hydroxylated m-HfO$_{2}$($\bar{1}$11) (2.3 terminal OH/nm², 2.3 bridging OH/nm²), reaction Ru(dmbd)(CO)3 → RuC9H10O3* (in which the surface's O-H bond parts; Ru(dmbd)(CO)3 = tricarbonyl(2,3-dimethylbutadiene)ruthenium), 1.31 nm² cell; rev-vdW-DF2//r²SCAN+rVV10 (remark: r2SCAN+rVV10 missed its lab check on barriers); transition-state energy relative to the adsorbed state: 0.76 eV; transition-state energy referenced to the reactants at infinite separation: -0.04 eV
NH-functionalized TiN(111) with all sites of the next N plane taken by NH, MoOCl4 adsorbed, 0.93 nm² cell; transition-state theory on r²SCAN+rVV10 (remark: not checked against measurements; crowded by its periodic images; the adsorbed molecule is an ion); Arrhenius activation energy E$_{a}$,des for desorption of the intact molecule, T = 250 °C: 2.78 eV; log10 of the pre-exponential factor for molecular desorption in s⁻¹ at 250 °C: 16.7; log10 k$_{des}$ (k$_{des}$ in s⁻¹) for desorption of the intact molecule at 150 °C: -16.4; log10 k$_{des}$ (k$_{des}$ in s⁻¹) for desorption of the intact molecule at 250 °C: -10.0; log10 k$_{des}$ (k$_{des}$ in s⁻¹) for desorption of the intact molecule at 350 °C: -5.7; log10 k$_{des}$ (k$_{des}$ in s⁻¹) for desorption of the intact molecule at 450 °C: -2.7
amorphous SiO2 with 4.1 OH per nm², reaction O-[C3H9Si]* + Mn(iPr-amd)2 → O-Mn(iPr-amd)* + [C3H9Si]iPr-amd (Mn(iPr-amd)2 = bis(N,N'-diisopropylacetamidinato)manganese) at a full inhibitor layer of (dimethylamino)trimethylsilane (bound by SiMe3(NMe2) + H* → SiC3H9* + C2H7N; 2.8 per nm²), 1.45 nm² cell; rev-vdW-DF2//r²SCAN+rVV10 (remark: not checked against measurements; a higher saddle may lie on the way; an unconfirmed saddle; one patch of a glass that a learned potential made; the slab has a lower form); transition-state energy referenced to the reactants at infinite separation: 2.87 eV; transition-state energy relative to the adsorbed state: 3.63 eV
(0001)-oriented Ru with a (2×2) superstructure of hcp-bound O (one O per four surface Ru atoms), MoO2Cl2 adsorbed on a full inhibitor layer of butanethiol (bound by BuSH → C4H9S* + ½ H2; 5.7 per nm²), less one molecule per cell,, 1.76 nm² cell, gas at 10 Pa; transition-state theory on r²SCAN+rVV10 (remark: not checked against measurements; it binds more strongly between the inhibitors; rates may be too high at low temperature; the reference layer relaxed to a lower form; with estimated vibrations); log10 θ$_{eq}$ of the intact molecule at 400 °C, neglecting reactions: -8.5
clean W(110) surface, reaction [C7H5O2]* + Hf(NMe2)4 → NMe2* + [C7H5O2]Hf(NMe2)3* (Hf(NMe2)4 = tetrakis(dimethylamido)hafnium) at a full inhibitor layer of benzoic acid (bound by PhCOOH → C7H5O2* + ½ H2; 2.0 per nm²), 1.48 nm² cell, gas at 10 Pa; transition-state theory on optB88-vdW//r²SCAN+rVV10 (remark: not checked against measurements; with estimated vibrations); log10 of the net rate per site in s⁻¹ at 150 °C, ignoring competing reactions: -24.0; log10 of the net rate per site in s⁻¹ at 250 °C, ignoring competing reactions: -20.8; log10 of the net rate per site in s⁻¹ at 350 °C, ignoring competing reactions: -18.5
clean Cu(111) surface, reaction Ru(PhEt)(Et-chd) → Ru(PhEt)* + Et-chd* (Ru(PhEt)(Et-chd) = (1-ethyl-1,4-cyclohexadiene)(ethylbenzene)ruthenium) at a full inhibitor layer of pyridine (bound by pyridine → C5H4N* + ½ H2; 4.7 per nm²), 1.48 nm² cell, gas at 10 Pa; transition-state theory on rev-vdW-DF2//r²SCAN+rVV10 (remark: not checked against measurements; a surface atom is drawn up, over an unknown barrier; from a constrained structure, not a true saddle; its electronic state is in doubt; the final products' energy is unknown; with estimated vibrations); log10 of the net rate per site in s⁻¹ at 150 °C, ignoring competing reactions: -39.0; log10 of the net rate per site in s⁻¹ at 250 °C, ignoring competing reactions: -31.4; log10 of the net rate per site in s⁻¹ at 350 °C, ignoring competing reactions: -26.3